DFT results

Ca2Ni7Rh3 (space group P6/mmm) was studied in DFT-r2SCAN, where its bulk modulus equals 144 GPa. Ti3CN2 (space group Immm) was studied in DFT-r2SCAN, where its bulk modulus equals 286 GPa. Within DFT-r2SCAN, Rb2Y3BO4N2 (space group P63/mmc) is found to have a bulk modulus of 93 GPa. Within DFT-r2SCAN, Ti4Ge3Sb5 (space group P-42m) is found to have a bulk modulus of 102 GPa. Within r2SCAN+U+rVV10, MgV2F12 (space group P21) is found to have a bulk modulus of 21 GPa. Within DFT-r2SCAN, KBC7 (space group Pmmm) is found to have a bulk modulus of 105 GPa. Ru2Pd (space group P-3m1) was studied in DFT-r2SCAN, where its bulk modulus equals 269 GPa. K2MoO3S (space group C2/m) was studied in DFT-r2SCAN, where its bulk modulus equals 26 GPa. Within DFT-r2SCAN, BeSiB2N4 (space group Pmn21) is found to have a bulk modulus of 304 GPa. Within DFT-r2SCAN, Mg2Zn2Ta2O9 (space group P-3c1) is found to have a bulk modulus of 174 GPa. Within DFT-r2SCAN, TiNi3 (space group R-3m) is found to have a bulk modulus of 214 GPa. Ba2Ag5Ga3 (space group P-4m2) was studied in DFT-r2SCAN, where its bulk modulus equals 54 GPa. NaTa3N4 (space group P63/mmc) was studied in DFT-r2SCAN, where its bulk modulus equals 199 GPa. Within DFT-r2SCAN, Ni4Zn3Pb (space group P4/nmm) is found to have a bulk modulus of 77 GPa. Within DFT-r2SCAN, Sr5Pt2Ag2Sb4Cl2 (space group R-3m) is found to have a bulk modulus of 50 GPa. Hf5Pt2Cu3In3Pb2 (space group Cm) was studied in r2SCAN+rVV10, where its bulk modulus equals 127 GPa.